r2SCAN+rVV10 shifted to the HSE06 gap predicts that Br₂NbSe₂ (C2/m, monoclinic) has a calculated onset above band gap of 0.10 eV, an onset of direct absorption at 10 per μm of 3.21 eV, a direct absorption at 589 nm of 2.0 per μm and an efficiency of an ideal solar cell 0.5 μm thick by direct absorption of 20.5 %.
r²SCAN gives CoFe₂Ga₂IrTi₂ (P4̄m2, tetragonal) a mean Bader charge (Ti) of 1.42 e, a mean Bader charge (Fe) of -0.36 e, a mean Bader charge (Co) of -0.81 e, a mean Bader charge (Ir) of -1.65 e and a mean Bader charge (Ga) of 0.18 e.
HSE predicts that Bi2Ga2Al2O9 (Pbam) has a calculated least direct gap of 4.39 eV, a calculated band gap with spin-orbit coupling of 4.13 eV and a calculated least direct gap with spin-orbit coupling of 4.20 eV.
r²SCAN gives scandium palladium silicide (Sc₃Pd₄Si₄) (Immm, orthorhombic) (remark: metallic, and in good metals electrons carry most of the heat) a bulk over shear modulus of 1.88, a longitudinal sound speed of 6.33 km/s, a transverse sound speed of 3.53 km/s, a mean sound speed of 3.93 km/s, a Debye temperature of 463 K and a minimum lattice thermal conductivity of 1.2 W/(m K).
r²SCAN predicts that C₂Hf₃Sb₂Zr (P3m1, trigonal) (remark: metallic, and in good metals electrons carry most of the heat) has a bulk over shear modulus of 2.43, a longitudinal sound speed of 4.68 km/s, a transverse sound speed of 2.42 km/s, a mean sound speed of 2.70 km/s, a Debye temperature of 310 K and a minimum lattice thermal conductivity of 0.79 W/(m K).
r²SCAN predicts that calcium rhodium selenide (CaRh₆Se₈) (R3̄, rhombohedral) has a mean interband ε2 from 800 to 2500 nm of 23.
r2SCAN+U shifted to the HSE06 gap predicts that F₂O₄V₃ (Pc, monoclinic) has a refractive index at long wavelengths of 2.52, an electronic permittivity of 6.37, a refractive index at 589 nm of 3.37, a birefringence at long wavelengths of 0.206, a birefringence at 589 nm of 0.289 and an onset of direct absorption at 1 per μm of 1.86 eV.
r²SCAN predicts that neodymium magnesium platinum oxide (Nd₂MgPtO₆) (P2₁/c, monoclinic) has a mean Bader charge (Nd) of 2.21 e, a mean Bader charge (Mg) of 1.76 e, a mean Bader charge (Pt) of 1.54 e and a mean Bader charge (O) of -1.29 e.